First-principles data

When the reaction O-H* + HfCp(NMe2)3 → O-Hf(C5H5)(NMe2)2* + HNMe2 (HfCp(NMe2)3 = (cyclopentadienyl)tris(dimethylamido)hafnium) at a full inhibitor layer of butyl(dimethylamino)dimethylsilane (bound by SiMe2(nBu)(NMe2) + H* → SiC6H15* + C2H7N; 2.1 per nm²) on amorphous SiO2 surface with an OH density of 4.1 nm⁻² (surface cell area 1.45 nm², p = 10 Pa) is calculated with transition-state theory on ωB97M-V//r2SCAN+rVV10 (remark: not checked against measurements; a spectator ligand has slipped on or left its metal; an unconfirmed saddle; one patch of a glass that a learned potential made; the slab has a lower form; with estimated vibrations), the log10 of the reverse rate constant in s⁻¹ (250 °C) is 10.7.
When the reaction [C6H3N3]H* + RuO4 → [C6H3N3]ORuO2(OH)* at a full inhibitor layer of benzotriazole (bound by benzotriazole → C6H4N3* + ½ H2; 5.0 per nm²) on clean (100)-oriented TiN surface (surface cell area 1.78 nm², p = 10 Pa) is calculated with transition-state theory on optB88-vdW//r2SCAN+rVV10 (remark: not checked against measurements; from a constrained structure, not a true saddle; the true top may be higher; with estimated vibrations), the log10 of the reverse rate constant in s⁻¹ (250 °C) is -0.1 and the log10 of the reaction probability per collision (250 °C) is -4.4.